{"compound": "CrRb₂Cl₂Br₂", "space_group": "#139", "system": "spins alternating (110) planes", "method": "r2SCAN", "magnetic moment [μB/atom]": 0.00}
{"compound": "MnPt7", "space_group": "Cmmm", "system": "+1.5% biaxial strain in the (001) plane, other dimensions held", "method": "PBEsol", "magnetic moment [μB/atom]": 0.55}
{"compound": "rutile NiF₂", "method": "PBEsol+SOC", "magnetic moment [μB/atom]": 0.00}
{"compound": "RbPuCO5", "space_group": "P63/mmc", "method": "PBEsol", "magnetic moment [μB/atom]": 0.38}
{"compound": "SnZnMn₆", "space_group": "#6", "system": "at 4 GPa", "method": "HISS", "remark": "doubtful: the cells may be in different spin or electronic states, so their differences needn't come from the stated change", "magnetic moment [μB/atom]": 0.13}
{"compound": "CrTiWC₃", "space_group": "#187", "system": "P-6m2 order with 14% unlike pairs", "method": "PBEsol", "magnetic moment [μB/atom]": 0.09}
{"compound": "MnFe5Pt2", "space_group": "Pmmm", "method": "r2SCAN", "magnetic moment [μB/atom]": 2.43}
{"compound": "Fe₄Mn", "space_group": "#12", "system": "+3.6% biaxial strain in the (001) plane", "method": "optB88-vdW", "magnetic moment [μB/atom]": 1.90}
{"compound": "FeKO₆Cl", "space_group": "#149", "system": "at 5 GPa", "method": "vdW-DF-C09", "magnetic moment [μB/atom]": 0.22}
{"compound": "Pt₂FeTa", "space_group": "#139", "system": "spins parallel", "method": "LDA", "magnetic moment [μB/atom]": 0.56}
{"compound": "FePt3Cu2", "space_group": "P4/mmm", "method": "SOGGA", "magnetic moment [μB/atom]": 0.66}
{"compound": "orthorhombic CoMnSi", "system": "+2% biaxial strain in the (001) plane", "method": "AM05", "magnetic moment [μB/atom]": 1.13}
{"compound": "FeLa₂BaS₅", "space_group": "#140", "system": "spins alternating (101) planes", "method": "vdW-DF", "magnetic moment [μB/atom]": 0.00}
{"compound": "Na2NiSnO4", "space_group": "P2/m", "system": "spins 120° spiral", "method": "HSE06", "magnetic moment [μB/atom]": 0.00}
{"compound": "Cd2NiO3", "space_group": "P-3m1", "system": "spins up-up-down-down", "method": "LDA", "magnetic moment [μB/atom]": 0.00}
{"compound": "Fe3CoPd2Ni6", "space_group": "P4mm", "system": "+1% biaxial strain in the (110) plane", "method": "HSE06", "magnetic moment [μB/atom]": 1.45}
{"compound": "MnNi₃Y₂Ge₄", "space_group": "#115", "system": "-2.4% biaxial strain in the (001) plane", "method": "r2SCAN", "magnetic moment [μB/atom]": 0.38}
{"compound": "Co₄Ir", "space_group": "#12", "method": "PBEsol", "magnetic moment [μB/atom]": 1.20}
{"compound": "Ru₂CoSb", "space_group": "#225", "system": "+1% biaxial strain in the (111) plane", "method": "optB88-vdW+SOC", "magnetic moment [μB/atom]": 0.59}
{"compound": "Ga₅FeU", "space_group": "#139", "method": "r2SCAN", "magnetic moment [μB/atom]": 0.13}
{"compound": "PtCo₂", "space_group": "#63", "system": "spins up-down-up-down", "method": "r2SCAN", "magnetic moment [μB/atom]": 0.00}
{"compound": "Tm₂O₂S", "space_group": "#164", "method": "PBEsol+U", "remark": "doubtful: the run may have ended in a false, metastable or unconverged electronic or spin state", "magnetic moment [μB/atom]": 0.79}
{"compound": "FeCsO₂", "space_group": "#227", "method": "LDA", "remark": "not the ground state", "magnetic moment [μB/atom]": 0.72}
{"compound": "Al₂GaCr", "space_group": "#139", "method": "PBEsol", "magnetic moment [μB/atom]": 0.00}
{"compound": "Sc2MoS", "space_group": "R-3m", "method": "LDA", "magnetic moment [μB/atom]": 0.00}
{"compound": "CuMn₃", "space_group": "#59", "system": "-2.25% uniaxial strain along [001], other dimensions held", "method": "r2SCAN", "remark": "doubtful", "magnetic moment [μB/atom]": 0.70}
{"compound": "V₂MnS₆", "space_group": "#12", "method": "MS0", "remark": "doubtful", "magnetic moment [μB/atom]": 0.08}
{"compound": "MoNiCo₂O₆", "space_group": "#146", "method": "r2SCAN", "remark": "doubtful: the run may have ended in a false, metastable or unconverged electronic or spin state", "magnetic moment [μB/atom]": 0.59}
{"compound": "Mn₅B₂", "space_group": "#15", "system": "+2% uniaxial strain along [010]", "method": "HSE06", "remark": "doubtful: the result may owe much to the strain of another method's geometry", "magnetic moment [μB/atom]": 2.12}
{"compound": "Pt₂CoCr", "space_group": "#123", "system": "+1.5% biaxial strain in the (001) plane", "method": "r2SCAN+SOC", "magnetic moment [μB/atom]": 1.27}
{"compound": "Fe₂MoCrAs₄", "space_group": "#6", "method": "HSE06", "magnetic moment [μB/atom]": 1.02}
{"compound": "Ni₆CrSb", "space_group": "#123", "system": "+0.8% uniaxial strain along [110]", "method": "PBEsol", "magnetic moment [μB/atom]": 0.30}